crystal, symmetry, functional, remark, result
ZnRh3La3, Cmcm, r²SCAN, "metallic, and in good metals electrons carry most of the heat", "Pugh's ductility index (B/G) 7.25; v_l 3.49 km/s; transverse acoustic velocity 1.19 km/s; v_m 1.36 km/s; Debye temperature (Θ_D) 143 K; κ_L,min 0.41 W m⁻¹ K⁻¹"
UPtRb2O6, Fm-3m, r²SCAN, -, ΔE_hull 42 meV/atom; E_coh per atom 5.10 eV atom⁻¹; density 8.30 g/cm^3; ΔE_f with SOC -2.176 eV atom⁻¹
In3Cu2Y2, C2/m, r²SCAN, -, CIELAB lightness L* 79; a* (CIELAB colour) 2; b* value 4; chroma (C*_ab) 5
CoPt4, I4/m, r²SCAN, -, site-resolved magnetic moment (Co) 2.26 μ_B; site-resolved magnetic moment (Pt) 0.40 μ_B